Computed values

compound, space group, system, method, remark, result
gas-phase dissociation IrMeF2 → IrMeF + F, -, -, CCSD(T)//ωB97X-D3(BJ), not checked against measurements; a ground state's spin is unsure, D_0 4.51 eV
O-vacancy defect in a-In-Ga-Zn-O of metal composition In:Ga:Zn = 3:2:1 (atomic), -, 174-atom sample no. 4, HSE06 (relaxed in HSE06), a learned potential made the glass; not checked against measurements; corrected for the glass's own relaxation; a lower path may be missing, "percolation barrier for migration, referenced to the deepest site, charge +2 1.61 eV"
a-InGaZnO (In:Ga:Zn = 3:1:2), -, "Zn atom (bonded to 4 O at 1.96 to 2.07 Å), defect-free, quenched sample 3", r2SCAN with semicore states, such values missed their lab check; a learned potential made the glass, ⁶⁷Zn quadrupole coupling C_Q (eQV_zz/h) 19.9 MHz
"aqueous conversion of [HfF4(H2O)2] (octahedral, singlet) to [HfF4(H2O)4] (dodecahedral, singlet)", -, balanced by liquid water, r2SCAN-D4/SMD//B3LYP-D4 with no outer waters, not checked against measurements, change in standard Gibbs free energy at 25 °C 24.0 kJ mol⁻¹
an isolated pair of neutral Ru and Sn atoms, -, "lowest electronic state found, spin-unrestricted", scalar-relativistic r2SCAN, -, expectation value of the total spin-squared operator S² at r = 0.35 Å 2.07; expectation value of the total spin-squared operator S² at r = 0.4 Å 2.29; expectation value of the total spin-squared operator S² at r = 0.45 Å 6.04; expectation value of the total spin-squared operator S² at r = 0.5 Å 12.02; expectation value of the total spin-squared operator S² at r = 0.6 Å 2.01; expectation value of the total spin-squared operator S² at r = 0.7 Å 0.00
single N-for-O substitution in an amorphous oxide with cation composition In:Ga:Zn = 5:1:3, -, "at an O site originally bonded to Zn at 2.10 Å, In at 2.10 Å, In at 2.12 Å, In at 2.33 Å", hybrid DFT (HSE06), "a learned potential made the glass; not checked against measurements, and a related check on crystals missed; a single hole may be bound too weakly; one site in one model", effective electron–electron correlation energy U -0.05 eV
amorphous InGaZnO4 of low density (5.24 g/cm³), -, "O atom (neighbours Ga at 2.02 Å (which has 5 O), Ga at 2.08 Å (4 O), In at 2.14 Å (4 O), In at 2.24 Å (5 O)), defect-free, quenched sample 3, 1 eV broadening, energy scale calibrated to ZnO's measured peak", r2SCAN with half a core hole, such values missed their lab check; a learned potential made the glass, O K-edge XANES onset energy at σ = 0.25 Mb 531.30 eV; O K-edge XAS centroid (528–548 eV) 538.54 eV; O K-edge XAS peak position (1st of 5 peaks) 532.8 eV; photon energy of O K-edge absorption peak 2 of 5 536.0 eV; photon energy at the 3rd of 5 O K-edge absorption maxima 538.1 eV; O K-edge XANES peak energy (peak 4 of 5) 540.9 eV
asymmetric 40.5° grain boundary (5 -14 3)/(-5 -13 6) (Σ23) in fluorite CoSi2, -, -, RPBE, not checked against measurements; a lower structure may exist; may depend on the cell's size, specific grain boundary energy 1.16 J m⁻²
gas-phase dissociation MoMeF4 → MoF4 + CH3, -, -, CCSD(T)//ωB97X-D3(BJ), not checked against measurements, D_0 1.90 eV
wurtzite zinc(II) oxide, P63mc, "magnesium–sodium defect pair (MgZn–NaZn), charge -1, atom: Na with 4 O at 2.18 to 2.19 Å, part of the defect", PBEsol ΔSCF on r2SCAN geometries, "such values missed their lab check, which had only other elements", Na 1s core-level shift with respect to Na_Zn in the -1 charge state 0.01 eV
"hydroxylated monoclinic HfO2(-111), with 2.3 terminal OH and 2.3 bridging OH per nm²", -, "band of the bend of OH bonded to two Hf (the lower in wavenumber of 2 such; one mode per cell) at the reacting site before the step Mo(CO)6 → Mo(CO)5* + CO, 1.3 nm² cell", DFT (PBEsol), "not checked against measurements; rough, from few k-points", per-cell infrared absorption intensity summed over x and y in the surface plane 150 km/mol
gas-phase DEA reaction ScH2(OH) + e⁻ → ScH(OH)⁻ + H, -, -, ωB97M-V//ωB97X-D3(BJ), not checked against measurements, "Eth (thermochemical, 0 K) 2.49 eV"